Simulation summary

Calculations on (dimethylamino)trimethylsilane adsorbed on bare W(110) (1.13 nm² cell) with r²SCAN+rVV10 yield a d(N_ads–W_surf), shortest of 2.41 angstrom, a maximum relative elongation of the molecule's Si–N bonds on adsorption of 6 % and a sum of the Bader net atomic charges over the adsorbed molecule of -0.08 e.